Simulation summary

At the r2SCAN level, Ca4 Ge1 P4 (P42/nmc) shows an electron band mass of 0.53 m_0.